First-principles data

Fe32O35 [P1, #1] by r2SCAN+U -> theoretical density 5.55 g/cm^3, formation energy with respect to competing phases 47 meV/atom
AlSmH6 [R-3m, #166] by HSE06+D3 -> theoretical density 4.49 g/cm^3, formation energy with respect to competing phases 0 meV/atom
Al2CrTi3 [P-3m1, #164], spin-unpolarized by DFT (r2SCAN) -> theoretical density 4.54 g/cm^3, cohesive energy (E_coh) 4.40 eV atom⁻¹, Fermi-level density of states 0.154 per eV per atom
Pd8Pu [I4/mmm, #139] by DFT (r2SCAN) -> theoretical density 12.63 g/cm^3, formation energy with respect to competing phases -30 meV/atom, cohesive energy (E_coh) 4.38 eV atom⁻¹, Fermi-level density of states 0.64 per eV per atom
Zn2AgBO4 [I-42m, #121] by DFT (r2SCAN) -> theoretical density 6.27 g/cm^3, formation energy with respect to competing phases 45 meV/atom, cohesive energy (E_coh) 4.56 eV atom⁻¹
ScLiTeSe [P3m1, #156] by DFT (r2SCAN) -> theoretical density 4.19 g/cm^3, formation energy with respect to competing phases 51 meV/atom, cohesive energy (E_coh) 4.16 eV atom⁻¹
Ca5(PO4)3 [P63/m] by DFT (r2SCAN) -> theoretical density 3.04 g/cm^3, formation energy with respect to competing phases 39 meV/atom, cohesive energy (E_coh) 5.81 eV atom⁻¹, Fermi-level density of states 0.05 per eV per atom
AlCuSeS [I212121, #24] by r2SCAN+rVV10 -> theoretical density 4.25 g/cm^3, formation energy with respect to competing phases 9 meV/atom, cohesive energy (E_coh) 4.25 eV atom⁻¹
ScTi2N3 [P-3m1] by DFT (r2SCAN) -> theoretical density 5.05 g/cm^3, formation energy with respect to competing phases 0 meV/atom, cohesive energy (E_coh) 6.65 eV atom⁻¹, Fermi-level density of states 0.32 per eV per atom
CdEr4S2 [Cmcm, #63] by DFT (r2SCAN) -> theoretical density 8.41 g/cm^3, formation energy with respect to competing phases 0 meV/atom, Fermi-level density of states 0.61 per eV per atom
beta-lithium gallium oxide by DFT (r2SCAN) -> theoretical density 4.21 g/cm^3, formation energy with respect to competing phases -87 meV/atom, cohesive energy (E_coh) 4.74 eV atom⁻¹; vs experiment: density 4.19 g/cm³ (orthorhombic, class 2mm)
H3O2 [C2/c, #15] by r2SCAN+rVV10 -> theoretical density 1.52 g/cm^3, formation energy with respect to competing phases 102 meV/atom, cohesive energy (E_coh) 3.39 eV atom⁻¹
ZnCu2Si [Fm-3m, #225] by DFT (r2SCAN) -> theoretical density 7.32 g/cm^3, formation energy with respect to competing phases 194 meV/atom, cohesive energy (E_coh) 3.37 eV atom⁻¹, Fermi-level density of states 0.30 per eV per atom
titanium oxybromide [Pmmn, #59] by r2SCAN+D4 -> theoretical density 4.22 g/cm^3, formation energy with respect to competing phases 16 meV/atom; vs experiment: density 4.24 g/cm³ (orthorhombic, X-ray diffraction)
Bi2Pd3 [Cmcm, #63] by DFT (r2SCAN) -> theoretical density 11.74 g/cm^3, formation energy with respect to competing phases 26 meV/atom, cohesive energy (E_coh) 3.61 eV atom⁻¹, Fermi-level density of states 0.50 per eV per atom
Cd2Ag3K [Cmcm, #63] by DFT (r2SCAN) -> theoretical density 6.45 g/cm^3, formation energy with respect to competing phases 16 meV/atom, cohesive energy (E_coh) 1.98 eV atom⁻¹, Fermi-level density of states 0.19 per eV per atom